MgNiPdO4 [Imma], calculated at 600 K
functional: r2SCAN+U
frequency below which heat is carried (50%): 68 cm-1
frequency below which heat is carried (90%): 175 cm-1

In2TeS2 [I4_1md]
functional: r2SCAN+rVV10
highest phonon frequency: 349 cm-1
mean phonon frequency: 166 cm-1
Debye temperature of the mean phonon frequency: 319 K
widest phonon gap: 48 cm-1
zero point energy: 31.0 meV/atom
isochoric specific heat at 298 K: 0.275 J/(g K)